DFT results

| Compound | Space group | System | Method | Median mean free path Λ of thermal energy carriers [nm] | Median group speed of heat-conducting phonon modes [km/s] | Median relaxation time τ of the heat carriers [ps] |
|---|---|---|---|---|---|---|
| Zn2SnSe4 | I-4, #82 | at 300 K | r²SCAN+rVV10 | 71 | 1.9 | 35 |
| BaBOF3 | P21/c, #14 | at 600 K | r²SCAN | 1.5 | 2.2 | 0.70 |
| α-dimagnesium silicate | - | at 600 K | r²SCAN | 11 | 4.8 | 2.1 |
| KCrSe2 | R-3m | at 300 K | r²SCAN | 17 | 2.2 | 7.3 |